First-principles data

compound; space group; system; method; energy of cleavage [J m-2]
ordered WS1.5Se0.5; Pmn21; ultrathin sheet, 2-layer slab; PET-OMAD-S+D3(BJ) (machine-learned potential); 0.96